First-principles data

Formula	Symmetry	Method	B0 [GPa]
Ir10Cu2Au16Be12Cd2Al3	Cm	r²SCAN	175
MgZn3Te4	P-43m	r²SCAN	46
Y9Bi5O5	P4/n	r2SCAN+rVV10	82
TlAlO3	Pnma	r2SCAN+rVV10	207